low-density amorphous InGaZnO4 (4.75 g/cm³), Zn atom (bonded to 4 O; 3.06 Å from the defect) at an O vacancy holding one H (charge -1; as H on metal; the missing O was bonded to 1 In, 1 Ga and 1 Zn; nearest metals In at 1.7 Å, Zn at 1.8 Å, Ga at 2.3 Å, In at 3.7 Å and In at 4.2 Å) by r2SCAN meta-GGA (remark: not checked against measurements; a learned potential made the glass; metals trap two of the electrons, and in HSE06 such forms are almost never as stable as charge +1; without the cell's charged background, about 0.2 eV higher per unit of positive charge; with the core hole its sign may differ) -> Zn 1s binding energy shift in the initial-state approximation, relative to the Zn mean in the pristine film -0.33 eV, Zn 1s binding energy shift in the initial-state approximation, relative to the same atom without the defect 0.17 eV
amorphous oxide of In and Zn in the atomic ratio 1:3, Zn atom (bonded to 4 O; 3.64 Å from the defect) at an O vacancy (charge 0; the missing O was bonded to 2 In and 2 Zn; nearest metals In at 1.4 Å, Zn at 2.1 Å, In at 2.7 Å, Zn at 3.2 Å and Zn at 3.3 Å) by r2SCAN meta-GGA (remark: not checked against measurements; a learned potential made the glass; includes a lasting rearrangement of the glass; with the core hole its sign may differ) -> Zn 1s binding energy shift in the initial-state approximation, relative to the Zn mean in the pristine film 0.42 eV, Zn 1s binding energy shift in the initial-state approximation, relative to the same atom without the defect -0.01 eV